Simulation summary

DFT-PBEsol predicts that the band of the antisymmetric Al-O stretch of O bonded to three Al and Hf (mixed with the Al-O stretch of O bonded to three Al and Hf; Hf-O stretch of O bonded to three Al and Hf; the lower in wavenumber of 2 such; one mode per cell) at the reacting site before the step HfCl3* → HfCl2* + Cl* (earlier: HfCl4 dissociates at its bond to Cl) on bare (0001) surface of α-Al$_2$O$_3$ (A$_{cell}$ = 1.4 nm²) (remark: such values missed their lab check in r2SCAN+rVV10; other bonds also changed, which the equation doesn't show) has a harm. freq. of 744 1/cm.

DFT (LDA) predicts that rutile-structured TiO$_2$ with Ti-site co-substitution of 2 Ga and 1 W per 16-f.u. supercell (lowest-energy arrangement found, fully relaxed cell, space group Fmm2, ideal rutile cell axes a ≤ b, monodomain at 0 K, strain held fixed) (remark: the same calculation in r2SCAN+rVV10 missed its lab check; functionals disagree over twofold along one direction; undoped rutile TiO2 comes out much too soft) has a mean static relative permittivity of 172, a static relative permittivity along the a axis of 154, a static dielectric tensor component ε$_{bb}$ of 154 and a static dielectric constant along c of 207.

ωB97M-V/SMD//B3LYP-D4 predicts that the reaction in water in which HO$_2$⁻ retains its O–O bond while cleaving the Hf–O bond of a Hf(OH)$_3$-OHf(OH)$_3$ cluster used to model HfO$_2$ (explicit solvation by 3 further H2O, 1 mol dm⁻³ etchant, mechanism in which the metal first coordinates the new ligand) (remark: this method missed its lab check; the metal has fewer neighbors than in many solids, so may react far more easily than its film; the metal may hold too few waters; ωB97M-V's barriers on metals are below measured ones; forms with a further bridge, which can be much lower, were left out) has a continuum solvation contribution to ΔG‡ at 25 °C of 18.2 kJ/mol, a zero-point energy contribution to the Gibbs free energy of activation at 25 °C of -3.3 kJ/mol, a thermal enthalpy contribution to ΔG‡ at 25 °C of -1.8 kJ/mol and a −TΔ‡S (25 °C) of 0.7 kJ/mol.

PBEsol ΔSCF on r²SCAN+rVV10 geometries predicts that a C atom (in a molecule with no bond to the surface; bonded to 2 H, C and Si) of intact adsorbed Si(nPr)(OMe)3 on β-Si$_3$N$_4$(0001) surface with 6.0 NH$_2$ and 6.0 NH groups per nm² (at a coverage of 0.67/nm²) (remark: its lab check passed, but had no case like this) has an E$_B$(C 1s) (adsorbate-free surface E$_{vac}$ = 0, calibrated to one experimental line) of 289.05 eV.

DFT-r2SCAN predicts that diamond (Fd-3m) with 3.12% of the C atoms replaced by Te (5.5×10²¹ cm⁻³) (non-SOC calculation, ordered array of charge-neutral dopants, undoped r2SCAN cell parameters, dopant point group 3m) (remark: not checked against measurements) has a calculated host bandgap before doping of 4.331 eV.

RPBE//r²SCAN+rVV10 gives the etch step (*Ge)GeF3 + H2O(g) → *GeH + GeF3(OH)(g) (H2O breaking the last Ge-Ge back bond) on Ge(111):H (1 H per top Ge) (1.25 nm² slab model) (remark: not checked against measurements) a reactant adsorption energy (negative if bound) of 0.12 eV, a net energy change from isolated reactants to isolated products of 0.49 eV, a ΔE$_{rxn}$ from isolated reactants to adsorbed products (before desorption) of 0.67 eV and a desorption energy of the gas-phase product of -0.18 eV.

rev-vdW-DF2 with HSE06 band edges gives Zr on Mg's site in MgZnO2 [Pmc21] (an ordered alloy, with the pure elements as reservoirs) (remark: an unsure finite-size correction; not checked against measurements) a defect formation energy with E$_F$ halfway between the VBM and CBM of -2.35 eV and a preferred defect charge q with the electron chemical potential at mid-gap of 2 e.

HISS predicts that interstitial O in a-InGaZnO$_4$ cooled at a rate of 270 K ps⁻¹ (site hosting a peroxide (O–O) dimer at q = 0, O neighbours In at 2.15, 2.21 Å and Zn at 2.36 Å, partner O neighbours Zn at 1.99, 2.12 Å) (remark: a learned potential made the glass; not checked against measurements, and a related check on crystals missed; a single hole may be bound too weakly; one site in one model; a lower form of another sort isn't counted) has a charge-state transition level (−/0) under the CBM of 0.63 eV, a charge-state transition level (2−/−) under the CBM of 1.89 eV, a charge-state transition level (−/0) referenced to the VBM of 2.79 eV and a charge-state transition level (2−/−) referenced to the VBM of 1.53 eV.

RPBE//rev-vdW-DF2 predicts that CH$_3$-precovered Ru(0001) (5.9 CH$_3$ per nm²) with adsorbed RuO$_4$ (lateral cell area: 1.02 nm²) (remark: the same calculation in rev-vdW-DF2 missed its lab check on clean surfaces; an adsorbed state may be short-lived; it may split as it lands) has an energy of adsorption (negative = exothermic) of -1.49 eV.

DFT-PBEsol predicts that an isolated Mn atom on a MoS$_2$ monolayer under 3% in-plane biaxial tensile strain (remark: the same calculation in r2SCAN+rVV10 missed its lab check on barriers; functionals disagree on its spin) has a minimum activation energy for surface diffusion by hopping of 0.735 eV.

G0W0@ωB97X-D3(BJ)//ωB97X-D3(BJ) gives gaseous i-C3F7 (name: heptafluoroisopropyl radical) (remark: not checked against measurements) an E$_B$ of occupied level 1 (numbered from the HOMO, degenerate levels grouped) of 11.0 eV, an E$_B$ of occupied level 2 (numbered from the HOMO, degenerate levels grouped) of 14.5 eV, an E$_B$ of occupied level 3 (numbered from the HOMO, degenerate levels grouped) of 16.0 eV, an E$_B$ of occupied level 4 (numbered from the HOMO, degenerate levels grouped) of 16.4 eV, an E$_B$ of occupied level 5 (numbered from the HOMO, degenerate levels grouped) of 16.8 eV and an E$_B$ of occupied level 6 (numbered from the HOMO, degenerate levels grouped) of 17.6 eV.

DFT-HSE06 predicts that germanium-site yttrium in α-quartz germania [P3$_1$21] (charge +2, spin 3/2, about C1 symmetry, nucleus: O with 1 Ge at 1.71 Å and 1 Y at 1.98 Å, 2.96 Å from the atom with the most spin) (remark: a lower, rearranged state exists; a state with opposed spins is lower; the ground state is unsure) has a ¹⁷O Fermi contact term of -2.41 MHz, an anisotropic part b of the ¹⁷O hyperfine interaction (A∥ = a$_{iso}$ + 2b) of -2.48 MHz, a quadrupolar coupling constant χ of oxygen-17 of -4.94 MHz, a quadrupolar asymmetry parameter η$_Q$ of 0.26, a Voronoi spin population of the atom of 0.046 electrons and a N$_s$↑ − N$_s$↓ in the atom's PAW sphere of 0.001 electrons.

G0W0@ωB97X-D3(BJ)//ωB97X-D3(BJ) gives gaseous TaCl4(dmp) (name: tetrachloro(3-dimethylaminopropyl)tantalum) (remark: not checked against measurements) an E$_B$ of occupied level 7 (numbered from the HOMO, degenerate levels grouped) of 12.3 eV, an E$_B$ of occupied level 8 (numbered from the HOMO, degenerate levels grouped) of 12.7 eV, an E$_B$ of occupied level 9 (numbered from the HOMO, degenerate levels grouped) of 12.9 eV, an E$_B$ of occupied level 10 (numbered from the HOMO, degenerate levels grouped) of 13.1 eV, an E$_B$ of occupied level 11 (numbered from the HOMO, degenerate levels grouped) of 13.4 eV and an E$_B$ of occupied level 12 (numbered from the HOMO, degenerate levels grouped) of 13.7 eV.

CCSD(T)//ωB97X-D3(BJ) predicts that the gas-phase dissociative electron attachment e⁻ + SiEt(OMe)3 → Si(OMe)3 + C2H5⁻ (remark: not checked against measurements) has a 0 K thermochemical threshold energy of 4.22 eV.

TASK on r²SCAN+rVV10 geometries gives γ-InSe (R3m) with Zn on 2% of the In sites (3.4×10²⁰ cm⁻³) (bulk layered crystal, periodic array of neutral dopants, site beside 3 Se and 1 In (in its layer's lower half, along z), at the undoped r2SCAN+rVV10 lattice, site symmetry 3m, no spin-orbit coupling) (remark: not checked against measurements; another form is close in energy, and other methods may prefer it) a hole Fermi energy (E$_v$ − E$_F$) with the acceptors replaced by host atoms and their holes compensated by jellium of 0.248 eV.

HSE06 on r²SCAN geometries gives an In atom (bonded to 5 O at 2.04 to 2.30 Å) in amorphous In-Zn oxide (In:Zn = 2:1) (defect-free, quenched sample 3) (remark: such values missed their lab check, which had only other elements; a learned potential made the glass) an indium-115 quadrupolar coupling C_Q of -198 MHz.

rev-vdW-DF2 predicts that an ordered monolayer of the carboxylic acid C9H18O2 (R-COOH → RCOO* + ½ H2, R = octyl) on bare Ir(111) (5.24 molecules per nm², 1 per cell) (remark: not checked against measurements) has a work function of the bare surface of 5.79 eV.

rev-vdW-DF2//r²SCAN+rVV10 predicts that Ru(EtCp)2 adsorbed on hydroxylated monoclinic HfO2(-111), with 2.3 terminal OH, 2.3 bridging OH and 2.3 H2O per nm² (intact molecule, surface coverage 0.76 nm^-2) (remark: not checked against measurements) has an adsorption energy, defined as E(adsorbate/surface) − E(surface) − E(free adsorbate) of -0.72 eV.

r²SCAN+rVV10 gives the TiN/o-Hf$_{0.5}$Zr$_{0.5}$O$_2$/TiN stack in short circuit ((001)-oriented Pca2_1 film, Ti-terminated (111) electrodes) (8 cation planes thick, ordered alloy, rock-salt TiN strained to fit the film, abrupt single-domain model, polarization counted from cubic fluorite, with Zr in place of all the outermost cations at its top interface, polarized toward the top interface, at the interface that the polarization points toward) (remark: not checked against measurements; the film reconstructed here) an O(film)–Ti(electrode) contacts per unit interface area of 22.7 per nm², a minimum O(film)–Ti(electrode) interatomic distance d$_{min}$ of 2.01 Å, a mean contact distance between the film's oxygen and the electrode's titanium atoms of 2.16 Å, a Zr(film)–Ti(electrode) contacts per unit interface area of 24.0 per nm², a minimum Zr(film)–Ti(electrode) interatomic distance d$_{min}$ of 2.72 Å and a mean contact distance between the film's zirconium and the electrode's titanium atoms of 3.23 Å.

LAK on r²SCAN geometries predicts that the O atom (of those within 4 Å) whose 1s level changes most at an O vacancy (charge +2) in amorphous oxide of Ga and Zn in the atomic ratio 1:5 (remark: such values missed their lab check; a learned potential made the glass; some sites include a lasting rearrangement of the glass) has a mean ¹⁷O abs(C_Q), 3 sites bonded to 3 Zn of 3.18 MHz and a mean ¹⁷O abs(C_Q), 7 sites bonded to 4 Zn of 1.98 MHz.

optB86b-vdW on r²SCAN geometries predicts that dissolved Pt in NiSi2 [Fm-3m] (rich limits set by the pure elements or spontaneous vacancies, ignoring other compounds) (remark: the same calculation in r2SCAN missed its lab check; may not be converged with the cell's size; this route is in doubt) has an equilibrium activation energy for diffusion by the Si vacancy mechanism, relative to its most stable site (Ni-rich limit) of 2.01 eV and an activation energy for Si-vacancy-mediated diffusion at equilibrium under Si-rich conditions, referenced to the most stable site of 2.50 eV.

PBEsol on r²SCAN geometries gives vanadium-site cadmium in vanadium mononitride (VN) [P$\bar{6}$m2] (Δμ$_i$ ≤ 0 and vacancy E$_f$ ≥ 0 as the only bounds on the rich limits, no limits from other compounds) (remark: not checked against measurements; a structure wasn't relaxed in its final electronic state) a solution energy of Cd under V-rich conditions, relative to bulk Cd of 7.04 eV and a solution energy of Cd under N-rich conditions, relative to bulk Cd of 4.28 eV.

r²SCAN+rVV10//rev-vdW-DF2 gives the Ti(CH$_3$)Cl$_3$* + H* → TiCl$_3$* + CH$_4$* step on the (0001) surface of Ti$_5$Si$_3$ with mixed Si/Ti termination (remark: the same calculation in rev-vdW-DF2 missed its lab check; run without spin, with rev-vdW-DF2's change with spin added; the program warned about an electronic state; a much lower path may exist) an activation energy E$_a$ (reference: reactants adsorbed separately) of 2.12 eV.

HSE06 ΔSCF on r²SCAN+rVV10 geometries gives a Cl atom (bonded to B; accepting an H bond from O; one of 3 alike) of intact adsorbed BCl3 on low quartz SiO$_2$(10$\bar{1}$0) with 7.6 vicinal hydroxyls per nm² (at a coverage of 0.76/nm²) (remark: not checked against measurements) a ΔBE(Cl 2p3/2) vs. Cl bonded to B in BCl$_3$(g) of -1.89 eV.

detailed balance with unit sticking on RPBE//rev-vdW-DF2 predicts that AlH$_2$F/Ni$_2$Al$_3$(10$\bar{1}$1) (Al-terminated) (remark: the same calculation in rev-vdW-DF2 missed its lab check on binding energies) has a log10 of the thermal desorption rate constant k$_{des}$ in s⁻¹ at 200 °C of -2.1, a log10 of the thermal desorption rate constant k$_{des}$ in s⁻¹ at 300 °C of 1.2 and a log10 of the thermal desorption rate constant k$_{des}$ in s⁻¹ at 400 °C of 3.5.

r²SCAN+rVV10 gives Zr(NEtMe)4 adsorbed on fluorinated rutile SnO2(110), with 4.7 terminal F and 4.7 bridging F per nm² (coverage 0.58 per nm², reacted: its Zr on 2 F, rearranged, and in the adsorbate 1 N-N bond formed) (remark: not checked against measurements; electrons probably enter the slab's conduction band, so it's sensitive to the cell and method; depends on the slab's thickness; other products may be lower) an energy change on reactive adsorption of the gas-phase molecule (negative if exothermic) of -3.61 eV.

LAK on r²SCAN geometries predicts that an O atom (bonded to 2 In and 1 Ga; 3.09 Å from the defect) at an O vacancy (charge +2; the missing O was bonded to 2 In and 1 Ga; nearest metals Ga at 2.0 Å, In at 2.4 Å, In at 2.4 Å, Zn at 3.1 Å and Ga at 3.3 Å) in amorphous indium gallium zinc oxide with an atomic ratio of In:Ga:Zn = 2:1:2 (remark: such values missed their lab check; a learned potential made the glass) has a ¹⁷O C_Q of 4.73 MHz.

transition-state theory with Eckart tunneling on CCSD(T)//ωB97X-D3(BJ) predicts that the homogeneous gas-phase protolytic reaction between Sn(OH)Cl$_3$ and H$_2$O producing Sn(OH)$_2$Cl$_2$ and HCl (remark: the same calculation in ωB97M-V missed its lab check on rates; its basis overbinds saddles with such heavy atoms, so the barrier is probably too low) has a log₁₀ of the rate coefficient in cm³ molecule⁻¹ s⁻¹ at 100 °C in the high-pressure limit of -21.7, a log₁₀ of the rate coefficient in cm³ molecule⁻¹ s⁻¹ at 200 °C in the high-pressure limit of -20.0, a log₁₀ of the rate coefficient in cm³ molecule⁻¹ s⁻¹ at 300 °C in the high-pressure limit of -18.9 and a log₁₀ of the rate coefficient in cm³ molecule⁻¹ s⁻¹ at 400 °C in the high-pressure limit of -18.1.

DFT-HSE06 predicts that Si_S in free-standing monolayer 1T-ZrS$_2$ (remark: a further charge may be stable; a charge is only barely stable) has a favored charge state with the Fermi energy at the gap centre of 2 e, an upper limit of the stable charge-state range of 2 e and a lowest thermodynamically stable charge state of -2 e.

HSE06 on r²SCAN geometries predicts that an O atom (bonded to 2 Ga and 1 Zn; 3.40 Å from the defect) at an O vacancy (charge 0; the missing O was bonded to 1 In and 2 Zn; nearest metals Zn at 1.8 Å, In at 1.8 Å, Zn at 1.8 Å, In at 3.4 Å and In at 3.4 Å) in amorphous indium gallium zinc oxide with an atomic ratio of In:Ga:Zn = 1:3:2 (remark: such values missed their lab check; a learned potential made the glass) has a ¹⁷O C_Q of 5.09 MHz.

DFT-r2SCAN gives a Ga atom (bonded to 5 O; 3.72 Å from the defect) at interstitial H (charge +1; as a hydroxyl; nearest metals In at 2.7 Å, In at 2.7 Å, In at 2.8 Å, Ga at 3.1 Å and In at 3.5 Å) in amorphous oxide of In and Ga in the atomic ratio 3:1 (remark: such values missed their lab check; a learned potential made the glass) a C_Q (e²qQ/h) of ⁷¹Ga of 19.3 MHz and a η$_Q$ of 0.66.

DFT (LDA) predicts that polar orthorhombic (Pca21) Hf0.5Zr0.5O2 with Al on 3.12% of the cation sites, Gd on 3.12% of the cation sites and compensating vacancies on 1.56% of the O sites (stress-free, one quasi-random Hf15Zr15AlGdO63 cell, uniform polarization reversal with oxygen crossing the cation planes, through Pbcm) (remark: the same calculation in r2SCAN+rVV10 missed its lab check; real films switch at far lower fields) has an intrinsic E$_c$ from the steepest slope of the path (forward) of 14.9 MV/cm and a backward intrinsic coercive field (maximum-slope estimate from the switching path) of 14.5 MV/cm.